Computed values

With r2SCAN+rVV10, we obtain for NH3 adsorbed on low-cristobalite SiO2(101) with a surface Si–CH3 density of 4.9 nm⁻² (molecular adsorption, coverage 0.61 nm⁻²) a min. nonbonded d(H···O), H in adsorbate, O in surface of 2.40 Å and a largest adsorption-induced change in N-H bond length of 0.003 Å.
With r2SCAN+rVV10, we obtain for Ni(EtCp)2 adsorbed on hydroxylated α-Al2O3(0001), with 15.3 bridging OH per nm² (coverage 0.73 per nm², intact) a min. nonbonded d(H···O), H in adsorbate, O in surface of 2.14 Å and a largest adsorption-induced change in Ni-C bond length of 0.022 Å.